Simulation summary

When the reaction C2H4* → 2 CH2* on Si/Ti-terminated C54-TiSi2(131) (axes a < b < c) is calculated with harmonic transition-state theory on rev-vdW-DF2 (remark: this method missed its lab check on barriers), the log10 of the rate constant of the forward reaction in s⁻¹ at 200 °C is -0.2, the log10 of the rate constant of the forward reaction in s⁻¹ at 300 °C is 2.2, the log10 of the rate constant of the forward reaction in s⁻¹ at 400 °C is 3.9, the log10 of the reverse rate constant in s⁻¹ at 300 °C, per site at unit coverages is -1.7 and the log10 of the reaction probability per incident gas molecule at 300 °C is -3.7.

When the reaction Ru(C6H6)(chd)* → Ru(chd)* + C6H6* on Ru(0001) precovered with 7.5 NH per nm² (1.59 nm² cell, chd: 1,3-cyclohexadiene) is calculated with harmonic transition-state theory on r2SCAN+rVV10//rev-vdW-DF2 (remark: the same calculation in rev-vdW-DF2 missed its lab check on clean surfaces' barriers; the path may rise further; only an estimate, as no saddle converged; may be too fast, as any rise to the separated fragments isn't counted), the log10 of the rate constant of the forward reaction in s⁻¹ at 200 °C is -2.7, the log10 of the rate constant of the forward reaction in s⁻¹ at 300 °C is -0.1, the log10 of the rate constant of the forward reaction in s⁻¹ at 400 °C is 1.8 and the log10 of the reactive sticking coefficient at 300 °C, neglecting site blocking by the layer is -8.6.